Calculated properties

Calculations on the aqueous conversion of [WO(OH)5]²⁻ (octahedral, doublet) to [WO2(OH)3]²⁻ (trigonal bipyramidal, doublet) (balanced by liquid water) with LC-ωPBE-D3(BJ)/SMD//B3LYP-D4 with no outer waters (remark: not checked against measurements) yield a standard Gibbs free energy change at 25 °C of 17.7 kJ/mol.
With r²SCAN-D4/SMD//B3LYP-D4 with no outer waters, we obtain for the aqueous conversion of [Cd(C2H3N3)(H2O)5]²⁺ (octahedral, singlet, ligand bound by 1 ring N, protonated at ring N) to [Cd(C2H3N3)(H2O)4]²⁺ (trigonal bipyramidal, singlet, ligand bound by 1 ring N, protonated at ring N) (balanced by liquid water; ligand, in any protonation state: 1,2,4-triazole) (remark: not checked against measurements) a standard Gibbs free energy change at 25 °C of 9.4 kJ/mol.
With r²SCAN-D4/SMD//B3LYP-D4 with no outer waters, we obtain for the aqueous conversion of [VO(H2O2)(O2)2]⁻ (roughly pentagonal pyramidal, singlet, ligand bound by 4 O and 1 OH, protonated at O and coordinated O) to [VO(HO2)2(O2)]⁻ (pentagonal pyramidal, singlet, ligand bound by 4 O and 1 OH, protonated at O and coordinated O) (balanced by liquid water; ligand, in any protonation state: peroxide) (remark: not checked against measurements) a standard Gibbs free energy change at 25 °C of -8.5 kJ/mol.
Calculations on the aqueous conversion of [WO2Cl(OH)2(H2O)]⁻ (distorted octahedral, singlet) to [WO3Cl]⁻ (tetrahedral, singlet) (stoichiometry completed with H₂O(l)) with LC-ωPBE-D3(BJ)/SMD//B3LYP-D4 with no outer waters (remark: not checked against measurements) yield a standard Gibbs free energy change at 25 °C of 7.8 kJ/mol.